| compound | space group | system | method | theoretical Eg [eV] | measured |
|---|---|---|---|---|---|
| Ru2Ni6Si3Ge | Pm | +1% biaxial strain in the (100) plane, other dimensions held | DFT (r2SCAN) | 0.00 | - |
| Nb2Mo5 | C2/m, monoclinic | under biaxial strain of +1.5% in the (001) plane | HISS | 0.00 | - |
| Ag2InSbSe4 | I-4m2, tetragonal | under biaxial strain of -0.5% in the (001) plane | DFT (PBEsol) | 0.00 | - |
| AgCuCl6 | P312, trigonal | - | DFT-LDA | 0.00 | - |
| Si2SbTe2Se | Pm | on the lattice of Ge2SbTe2Se | hybrid DFT (HSE06) | 0.00 | - |
| cubic potassium niobium oxide | - | 4 GPa | MVS | 2.11 | - |
| Bi2FeScO6 | P4/mmm, tetragonal | - | DFT (PBEsol) | 0.00 | - |
| copper(I) dicyanamide (CuC2N3) | Pnma, orthorhombic | under biaxial strain of +1% in the (001) plane | DFT (PBEsol) | 2.56 | - |
| LaBiH2I4 | C2/m, monoclinic | - | HSE06+D3(BJ) | 2.38 | - |
| S | Pnnm | at 6 GPa | optB88-vdW | 1.29 | S (orthorhombic, Fddd) at ambient pressure: band gap 2.6 eV |
| CaAu2SiSe4 | I222, orthorhombic | - | hybrid DFT (HSE06) | 2.26 | - |
| Hf2Pt2S3Se5 | P3m1, trigonal | - | r2SCAN+D3(BJ) | 0.46 | - |
| Ag2HgGeSOTe2 | P1, triclinic | - | hybrid DFT (HSE06) | 0.31 | - |
| MnFe2 | Cmcm | - | hybrid DFT (HSE06) | 0.00 | - |
| EuZnIn | Imm2 | +0.8% biaxial strain in the (001) plane | hybrid DFT (HSE06) | 0.00 | - |
| CdGeZn2O4 | P2/m, monoclinic | constrained to the CdSnZn2O4 lattice | hybrid DFT (HSE06) | 1.75 | - |
| HgPbSSe | P2/m, monoclinic | 4.5 GPa | HSE03 | 0.00 | - |
| Sc4Ag2AuAl | R-3m, rhombohedral | - | HSEsol+SOC | 0.00 | - |
| WAlO4 | C2/m | +1% biaxial strain in the (100) plane | DD-r2SCANH | 2.70 | - |
| Zn4SSePo2 | I-42m | +1% uniaxial strain along [110] | hybrid DFT (HSE06) | 0.93 | - |
| Sn2H6Cl5SeTa | Cmc21, orthorhombic | - | PBEsol0+SOC | 4.01 | - |
| Si3P4 | P-43m, cubic | constrained to the Si3As4 lattice | HSE06+D3(BJ) | 1.41 | - |
| Sn2GeSi | I-42d | - | hybrid DFT (HSE06) | 0.61 | - |
| PbNiC2O6 | R-3m, rhombohedral | - | PBEsol+U | 2.47 | - |
| Pb2HfZrO6 | P4/mmm | on the lattice of Pb2HfTiO6 | MGGAC | 2.83 | - |
| Y5Ga3N8 | C222, orthorhombic | constrained to the Sc5Ga3N8 lattice | DFT-LDA | 0.55 | - |
| BSc3N4 | Imm2 | - | GAM | 1.88 | - |
| CH3GeNO | Pnma | - | HSE06+D3(BJ) | 6.46 | - |
| In4Ta2O11 | P-1, triclinic | - | M05 | 4.18 | - |
| GaAlPAs | Pmm2, orthorhombic | - | hybrid DFT (HSE06) | 1.90 | - |
| In8As7Sb | I-42m | - | hybrid DFT (HSE06) | 0.28 | - |
| Rh7Al | Fm-3m | -1.5% biaxial strain in the (001) plane | BEEF-vdW | 0.00 | - |